Simulation summary

KSrF3 [R3c] was studied in r2SCAN meta-GGA, where its formation enthalpy equals -3.6 eV atom⁻¹.